Calculated properties

TlRuIrSc3 (I4/mmm) / r²SCAN / density of states within about 0.4 eV of the Fermi level 0.329 states/eV per atom / highest zone-centre vibration of the computed cell 329.3 cm⁻¹ / energy of mixing from Sc3Ru2Tl and Sc3Ir2Tl in the P4/mmm structure -25.11 meV/atom
Al2GaIn3P6 (Pmm2) / r²SCAN / hole mass (harmonic mean over directions) 0.257 m_e / shear modulus (Hill average) 42.67 GPa / Young's modulus (Hill average) 108.4 GPa / Poisson's ratio (Hill average) 0.270 / Vickers hardness (empirical estimate) 6.444 GPa
Pb4SrSe5 (Immm) / r²SCAN / formation energy -1.02 eV per atom
BaAlGeF (P4/nmm) / SevenNet-0 (machine-learned potential) (remark: without LO-TO splitting) / highest zone-center phonon 266 cm⁻¹